PBEsol ΔSCF on HSE06 geometries predicts that a Si atom (bonded to 1 H at 1.47 Å and 3 O at 1.63 to 1.65 Å; 1.6 Å from the defect's centre; 2.6 Å into the amorphous SiO2 from the interface) at an O dangling bond (backed by one Si) (charge 0; spin moment 1 μB; 4.2 Å into the amorphous SiO2 from the interface) in a stack of SiO2 on Si(111) (remark: atoms' shifts narrowly missed their lab check; one small model of the interface; atoms move off their sites; the defect has rebonded away from its first site; the frozen core made Si's shifts 12% too large in test molecules; includes this model's interface dipole) has a Si 2p binding energy shift due to initial-state effects, relative to the line averaged over the silicon interior before the defect is introduced of 1.17 eV and a final-state shift ΔE<sub>FS</sub>(Si 2p) from the mean line inside defect-free Si of 2.01 eV.